| crystal | space group | case | theory | remark | ΔH_sol (elemental solute reference) [eV] |
|---|---|---|---|---|---|
| HfAl4C4 | P-3m1 | dilute Fe dopant | DFT (r2SCAN) | it replaces Al; with a chemical potential of -0.39 eV for the replaced atom | 1.49 |